SiH3 adsorbed on Si-terminated IrSi(011) (axes b < a < c) precovered with 4.4 PF3 per nm², 1.57 nm² cell | rev-vdW-DF2 (remark: an adsorbed state may be short-lived) | shortest interfacial Si–Ir bond, adsorbate Si to surface Ir 2.39 Å | shortest interfacial H–Ir bond, adsorbate H to surface Ir 1.72 Å | d_max(Si-H) within the adsorbate 1.77 Å